First-principles data

Task: estimate the HSE06@PBE result for the (010) surface of NaLiAl2O4 (C2/m) (5.7 Å film).
Answer: computed smallest direct gap 5.208 eV